Computed values

crystal, space group, case, theory, remark, result
Te impurity replacing Hf at the 180° DW on (010) in the polar o-phase (Pca2_1) of Hf₀.₅Zr₀.₅O₂, -, "Pbca-like DW, reversed tetragonal mode, in-register polar layers, c-layered cations, q = 0, defect at nonpolar parent position (0, 0, 0), ADW = 53 Å² per defect", r²SCAN on r²SCAN+rVV10 geometries, not checked against measurements, binding energy to the wall (positive if they attract) 0.033 eV; size of its energy difference between the two domains 0.001 eV
gaseous Nb(O)Me2⁺, -, "singlet, cation of: dimethyloxoniobium", ωB97X-D3(BJ), -, Hirshfeld charge on the Nb atom 1.24 e; Hirshfeld charge on the O atom -0.26 e; Hirshfeld charge on each methyl ligand 0.01 e
Si–O bond cleavage in SiF₃-OGe(OH)₃ (a cluster model of SiGe oxide) by aqueous HF₂⁻, -, "associative pathway, 3 additional explicit waters, etchant concentration 1 mol/L", r²SCAN-D4/SMD//B3LYP-D4, this method missed its lab check; the change with temperature is unreliable, "log10 of the Eyring rate per bond in s⁻¹ (80 °C, 1 mol/L of etchant) 8.9"
gas-phase dissociation Sn(OMe)2⁻ → Sn(OMe) + OCH3⁻, -, -, ωB97M-V//ωB97X-D3(BJ), not checked against measurements, dissociation energy at 0 K 2.69 eV
"Cu(100), with half a layer of Cl in fourfold hollows (c(2×2))", -, "reaction BuSH → SBu* + H* (by S-H scission, on the surface's metal atoms; BuSH = butanethiol), simulation cell cross-section 1.01 nm²", r²SCAN+rVV10, other bonds change too, S-H distance at the transition state (a bond that the reaction breaks) 1.76 Å; lower bound on the transition state's imaginary frequency 641 cm-1
V, Im3̄m, cell and coordinates from the r²SCAN meta-GGA, PBEsol + Boltzmann transport with a constant relaxation time, the same calculation in r2SCAN missed its lab check on Hall coefficients for a constant mean free path, ordinary weak-field Hall coefficient at 295 K (negative if electron-like) 0.709 ×10⁻¹⁰ m³/C
gaseous Ir(iPr-amd)(CO)⁺, -, "cation of: carbonyl(N,N'-diisopropylacetamidinato)iridium", ωB97M-V//ωB97X-D3(BJ), -, ground-state spin multiplicity 2
LaPd, Cmcm, -, PBEsol + Boltzmann transport, the same calculation in r2SCAN missed its lab check, phonon-limited resistivity at 295 K (along a) 21.1 μΩ cm; phonon-limited resistivity at 295 K (along b) 26.4 μΩ cm; phonon-limited resistivity at 295 K (along c) 15.8 μΩ cm; phonon-limited resistivity at 295 K (averaged over directions) 20.2 μΩ cm
amorphous Ga₂O₃, -, "O atom (bonded to 3 Ga at 1.80 to 2.03 Å), quenched, defect-free, sample ID 1", HSE06 on r²SCAN geometries, "such values missed their lab check; a learned potential made the glass; the sign means little, as η is near 1", quadrupole coupling C_Q of ¹⁷O -3.19 MHz
gas-phase reaction CH3N(CH3)CH2CHCH2 → CH3N(CH3)CHCHCH2 + H, -, -, rev-vdW-DF2//PBE0-D3(BJ), not checked against measurements, reaction enthalpy at 298 K 307.3 kJ/mol
HfZrO4, Pc, "Al on Hf's site, polar orthorhombic phase, Hf and Zr in alternate (001) planes, charge +1, spin 1, about C1 symmetry", PBEsol on HSE06 geometries, "a lower, rearranged state exists", net spin on all the Al atoms -0.01 electrons; net spin on all the Hf atoms -0.02 electrons; net spin on all the O atoms 2.05 electrons; net spin on all the Zr atoms -0.03 electrons
4H-SiC (0001) surface with all dangling bonds capped by H, -, "reaction CH3(g) + H* → CH4(g) (abstraction by a radical) at a surface Si atom, periodic surface cell, 0.98 nm²", transition-state theory on r²SCAN+rVV10, this method missed its lab check on barriers, "log10 of the rate of crossing the barrier in s⁻¹ (from the gas at 1 Torr, per free site, 1100 °C) 4.1; log10 of the rate of crossing the barrier in s⁻¹ (from the gas at 1 Torr, per free site, 1350 °C) 4.2; log10 of the rate of crossing the barrier in s⁻¹ (from the gas at 1 Torr, per free site, 1600 °C) 4.4"